DFT results

Ba2Mg [I4/mcm, no. 140] | PBEsol | bulk modulus 18 GPa
CsHClF [Ima2], O substituting for Cl, 1 in 8 | HSE06@PBE (remark: doubtful) | calculated widest DOS gap near the Fermi level EF 3.610 eV
Mg3Hf3Tl2 [Amm2, no. 38], neutral Tl vacancy (site 1 of 2), 32-atom cell, from the pure elements | MACE-MPA-0 (machine-learned potential) | ΔEf 2.13 eV
(11-20) LiCuCl2 surface [P3m1, no. 156], 3.9 Å film | PBE | specific surface energy 0.10 J/m²
Na2NiAlF7 weberite | PET-OMat-S+D3(BJ) (machine-learned potential) | atomic volume 12.0 Å³ per atom
InAlP2 [Pmc21], (010) surface, 20.8 Å film | PBE | ionization potential (IP) 5.33 eV
(100) CaMgH4 surface [P2_1/m, no. 11], 11.5 Å film | HSE06@PBE | calculated band-gap energy 3.76 eV
In2Ga3AlAs6 [P1, no. 1], neutral Al on the As site (site 6 of 6), 24-atom cell | MS2 (remark: doubtful: the moment doesn't fit the electron count, so bands are partly filled on this k-mesh) | net spin magnetization integrated over the cell 0.776 μB | max. atomic spin moment ms 0.062 μB
(11-20) HgZn4Se3Te2 surface [R3m, no. 160], 4.2 Å film | PBEsol | E_vac − E_CBM 3.42 eV
(001) MnCoSi surface [Pnma, no. 62], 10.2 Å film | PBE | DOS within ~0.2 eV of EF 0.773 states/eV per atom | spin polarisation in the vicinity of the Fermi level -44.44 % | max. atomic spin moment ms 3.657 μB
wurtzite CuI [P63mc], Cd substituting for Cu, 1 in 18 | LAK (remark: doubtful) | net spin magnetization integrated over the cell 1 μB
Cu6GaSn [P-6m2, no. 187], neutral Ga on the Cu site (site 1 of 2), 24-atom cell, from the pure elements | PBEsol (remark: doubtful) | ΔEf 0.10 eV
K4SeTe [R-3m], (11-20) surface, 8.3 Å film | PBEsol | E_vac − E_CBM 2.06 eV
SnSiO4 [Cmmm], (010) surface, 9.7 Å film | PBE | calculated minimum direct energy gap 1.342 eV
InGa2ScO6 [Cm, no. 8] | LDA | atomic volume 11.4 Å³ per atom
Ag [Fm-3m], (111) surface, 21.5 Å film | LDA (remark: doubtful: it includes the strain energy of another functional's geometry) | specific surface energy 1.14 J/m²; vs measured: Ag (Fm-3m): mean surface energy = 1.14 J/m² (crystal-vapor)